Si₃C in P4̄m2, #115, (001) plane strained biaxially by +1.6% / GFN1-xTB (tight binding) / near-Fermi-level density of states (DOS, window half-width ≈ 0.2 eV) 0.123 states/eV per atom / E_strained − E_unstrained 4.931 meV atom⁻¹ / average in-plane stress (σ_xx + σ_yy)/2 (tensile > 0) 3.107 GPa
Ag2Tl in Cm, on the lattice of Ag2Al / HSE06 / near-Fermi-level density of states (DOS, window half-width ≈ 0.2 eV) 0.202 states/eV per atom
Sn₂Zn₂SeTe₃ in R3m, #160 / LDA / near-Fermi-level density of states (DOS, window half-width ≈ 0.2 eV) 0.092 states/eV per atom
NiZnGa in Pmmm, #47 / HSE06 / near-Fermi-level density of states (DOS, window half-width ≈ 0.2 eV) 0.265 states/eV per atom / Fermi velocity averaged over the Fermi surface 10.10 10⁵ m/s
Mg₃CuNi₂In₃ in P6̄2m, #189 / r2SCAN+rVV10 / near-Fermi-level density of states (DOS, window half-width ≈ 0.2 eV) 0.308 states/eV per atom
Ti6N in P-31m / optB88-vdW / near-Fermi-level density of states (DOS, window half-width ≈ 0.2 eV) 0.879 states/eV per atom
Ru₂Al₃ in I4/mmm, #139 / PBEsol+SOC / near-Fermi-level density of states (DOS, window half-width ≈ 0.2 eV) 0.268 states/eV per atom
YNi₂Cu₄ in I4/mmm, #139 / r2SCAN+rVV10 / near-Fermi-level density of states (DOS, window half-width ≈ 0.2 eV) 0.474 states/eV per atom
PdPt2Sb2 in R-3m, -1% uniaxial strain along [1-100] / r2SCAN-L / near-Fermi-level density of states (DOS, window half-width ≈ 0.2 eV) 0.380 states/eV per atom
MoFe₃Si₂ in P4/mmm, #123, uniaxial [001] strain of +1.6% / PBEsol / near-Fermi-level density of states (DOS, window half-width ≈ 0.2 eV) 0.620 states/eV per atom / E_strained − E_unstrained 2.872 meV atom⁻¹ / longitudinal stress in uniaxial tension (+) or compression (−) 4.575 GPa
Ba₂Mn₄PbGe₃ in Amm2, #38 / SOGGA / near-Fermi-level density of states (DOS, window half-width ≈ 0.2 eV) 0.548 states/eV per atom / spin polarisation of the electronic states near the Fermi level -18.45 % / largest on-site spin moment 2.195 μ_B
TiNbMoZn in P4mm, #99 / MS0 / near-Fermi-level density of states (DOS, window half-width ≈ 0.2 eV) 0.789 states/eV per atom / Fermi velocity averaged over the Fermi surface 2.928 10⁵ m/s